We ran HSE on the neutral V_As defect in Ga3P2As [P6_3mc] (36-atom supercell, referenced to the pure elements) (remark: doubtful: it includes the strain energy of another functional's geometry) and found that its formation energy is 3.6 eV. When the Pt_Pd defect (next to 6 Au, 2 Cr and 4 Pd) in CrPd3Au2 [P2/m] (1/12 substitution) is calculated with vdW-DF2, the density of electronic states g(E) within roughly 0.4 eV on either side of the Fermi level is 0.838 states/eV per atom, the net magnetic moment of the simulation cell (spin only) is 0.000 Bohr magnetons and the maximum atom-resolved spin moment is 3.133 Bohr magnetons. We ran MACE-MPA-0 (machine-learned potential) on CaFeSn3 [I4mm] and found that its ΔHf is -0.2 eV atom⁻¹. When a PtPb2(100) slab [I4/mcm] (13.9-Å-thick slab) is calculated with rev-vdW-DF2, the workfunction is 3.8 eV. When Y2PdIn8 [P4/mmm] is calculated with r²SCAN, the density of electronic states g(E) within roughly 0.4 eV on either side of the Fermi level is 0.342 states/eV per atom. When Rh4InSn6 [I-42m] is calculated with WC, the density of electronic states g(E) within roughly 0.4 eV on either side of the Fermi level is 0.387 states/eV per atom. When Cd substituting for Al (11-fold site) in Ni6ZnAl8 [R-3] (1 in 16) is calculated with LDA (remark: doubtful: it includes the strain energy of another functional's geometry), the energy of substitution is 1.4 eV. We ran HISS on BaInTeO6 [P312] and found that its density of electronic states g(E) within roughly 0.2 eV on either side of the Fermi level is 0.847 states/eV per atom.